| Crystal | Space group | Case | Theory | H adsorption energy (HSE06+D4) [eV] | S adsorption energy (HSE06+D4) [eV] | Difference in adsorption energies ΔE_ads(H) − ΔE_ads(S) from D4-corrected HSE06 [eV] |
|---|---|---|---|---|---|---|
| HfNi2B2 | I4/mmm | (112) surface | the study of adsorption in HSE06+D4 (starting from r2SCAN's structures) | -0.86 | -2.28 | 1.42 |